First-principles data

r2SCAN meta-GGA predicts that Nb₂TiSiC₄ in P3m1, no. 156 ([11̄00]–[0001] shear strain: +3%) has a mean density of states in a window of roughly ±0.2 eV centred on E_F of 0.431 states/eV per atom, an E_strain of 2.140 meV atom⁻¹ and a shearing stress (τ) of 1.854 GPa.

SG4 predicts that BaZnSi in P6̄m2, no. 187 has a mean density of states in a window of roughly ±0.2 eV centred on E_F of 0.543 states/eV per atom and a Fermi velocity averaged over the Fermi surface of 2.202 10⁵ m/s.

HSE06 hybrid DFT predicts that ScPt₂Sn in P4/mmm, no. 123 has a mean density of states in a window of roughly ±0.2 eV centred on E_F of 0.344 states/eV per atom, a Fermi velocity averaged over the Fermi surface of 7.618 10⁵ m/s, a c11 of 213.5 GPa, a c12 of 101.7 GPa, a c13 of 142.6 GPa and a c33 of 208.9 GPa.

r2SCAN+rVV10 predicts that CaCo₂O₆ in P3̄1m, no. 162 has a mean density of states in a window of roughly ±0.2 eV centred on E_F of 0.547 states/eV per atom, a spin polarization around the Fermi energy of -100 % and a largest on-site spin moment of 1.086 μ_B.

TPSS predicts that RuPdZnGa in Pmmm, no. 47 has a mean density of states in a window of roughly ±0.2 eV centred on E_F of 0.382 states/eV per atom and a Fermi velocity averaged over the Fermi surface of 5.101 10⁵ m/s.

HSE06 hybrid DFT gives Ba₂Zn₃ in R3̄m, no. 166 (cell parameters taken from Ba₂Au₃) a mean density of states in a window of roughly ±0.2 eV centred on E_F of 0.944 states/eV per atom.

r2SCAN meta-GGA gives ordered Ti₃In₀.₅Ga₀.₅ in P6̄m2, no. 187 a mean density of states in a window of roughly ±0.2 eV centred on E_F of 0.812 states/eV per atom.

OFR2 predicts that Al2B in R-3m has a mean density of states in a window of roughly ±0.2 eV centred on E_F of 0.267 states/eV per atom.